Calculated properties

We ran WC on PtIr₈ (I4/mmm, #139) and found that its average DOS within approximately ±0.2 eV of the Fermi level is 1.027 states/eV per atom.
When a (100) surface slab of Rh₈V (~8 Å thick ({110} of the parent cubic lattice)) is calculated with DFT-HSE06, the average DOS within approximately ±0.2 eV of the Fermi level is 0.768 states/eV per atom.
When the (112̄0) AlMoN₂ surface (P3m1, #156) (9.0-Å-thick slab) is calculated with DFT-HSE06, the average DOS within approximately ±0.2 eV of the Fermi level is 0.202 states/eV per atom.
When the (010) Al₂TaTiC₄ surface (C2/m, #12) (4.6-Å-thick slab) is calculated with DFT (LDA), the average DOS within approximately ±0.2 eV of the Fermi level is 0.512 states/eV per atom.
When the (010) surface of MnBiO4 (Cmmm) (10.1 Å film) is calculated with DFT-HSE06, the average DOS within approximately ±0.2 eV of the Fermi level is 0.088 states/eV per atom, the spin polarization ratio near the Fermi energy is 100 % and the largest local magnetic moment (spin contribution) is 3.221 μB.
When the (10-10) surface of TiCoAl (P-62m) (13.9 Å film) is calculated with DFT-r2SCAN (remark: doubtful: the cells may differ in a second way, such as a distortion that only some of them made, so their differences needn't come from the stated change), the average DOS within approximately ±0.2 eV of the Fermi level is 0.381 states/eV per atom, the spin polarization ratio near the Fermi energy is 42.82 % and the largest local magnetic moment (spin contribution) is 1.505 μB.
When the (100) surface of Hf2Co2In (P4/mbm) (10.6 Å film) is calculated with DFT-HSE06, the average DOS within approximately ±0.2 eV of the Fermi level is 0.433 states/eV per atom.
We ran DFT-PBEsol on the (001) surface of HoTiGe (P4/nmm) (7.6 Å film) and found that its average DOS within approximately ±0.2 eV of the Fermi level is 2.199 states/eV per atom, its spin polarization ratio near the Fermi energy is -64.18 % and its largest local magnetic moment (spin contribution) is 3.591 μB.